First-principles data

compound	system	method	remark	length of the breaking Al-C bond in the transition state [angstrom]	ν_imag of the transition state (magnitude, slab frozen) [cm^-1]	net Bader charge on the adsorbate in the activated complex [e]	ΔZPE‡ (forward) [eV]
*AlH(CH3)2 decomposition to *AlH(CH3) + *CH3 over the Al-terminated (100) facet of RuAl already covered by 22.3 Ru adatoms per nm²	lateral cell area: 1.07 nm²	rev-vdW-DF2	the barrier may be far too high, as the path may not begin at the reactant's lowest pose; the program warned about an electronic state; the layer is metastable; further bonds break past the saddle	2.68	118	0.55	-0.08
Al(C2H5)F* → AlF* + C2H5* on the Al-terminated γ-TiAl (110) surface	-	rev-vdW-DF2	-	2.67	48	-0.94	-0.02